Q: What does DFT-r2SCAN give for orthorhombic Ta₃Rh₂Pt₃ (Immm)?
A: The ρ × λ (worst axis) is 22.7 ×10⁻¹⁶ Ω m².

Task: estimate the DFT-r2SCAN result for tetragonal Ti₃Cu₄In (P4/mmm).
Answer: ρ × λ (worst axis) 21.9 ×10⁻¹⁶ Ω m² and charge-current spin polarization Pj -29 %

Q: What does DFT-r2SCAN give for orthorhombic Mn₃Ir (Cmcm)?
A: The ρ × λ (worst axis) is 29.5 ×10⁻¹⁶ Ω m² and the charge-current spin polarization Pj is -45 %.

Q: What does DFT-r2SCAN give for rhombohedral IrCu₃ (R3̄m)?
A: The ρ × λ (worst axis) is 10.6 ×10⁻¹⁶ Ω m².